Within PET-MAD-S 1.6 (machine-learned potential), SSeSn4Te2 (R-3m) is found to have a G_VRH of 23.88 GPa, a Hill-averaged Young's modulus of 60.57 GPa, a C11 of 74.28 GPa, a C12 of 25.69 GPa, a C13 of 32.30 GPa and a C33 of 63.44 GPa.